Simulation summary

Ta2Sr2O7 (#63) was studied in PBEsol, where its theoretical band-gap energy equals 2.9 eV. In experiments on it, the band gap is 4.6 eV (powder).